Computed values

At the r2SCAN with semicore states level, an O atom (bonded to 2 Ga and 1 Zn at 1.81 to 1.98 Å) in amorphous InGaZnO4 with a low mass density of 4.75 g cm⁻³ (pristine, quenched model 5) (remark: such values missed their lab check; a learned potential made the glass) shows a quadrupole coupling C_Q of ¹⁷O of 5.30 MHz.